Computed values

r²SCAN+rVV10 gives CoCp(CO)2 adsorbed on amorphous HfO2 with 6.7 F per nm² (molecular adsorbate, areal density 0.84 nm⁻²) (remark: one small patch, and a learned potential made the glass; the surface is metastable, as it has a lower form) a shortest bond from adsorbate Co to surface Hf of 3.37 Å, a shortest bond from adsorbate O to surface Hf of 2.48 Å, a largest change in Co-C bond length on adsorption of 0.036 Å, a largest change in C-C bond length on adsorption of 0.015 Å and a largest change in C-O bond length on adsorption of 0.014 Å.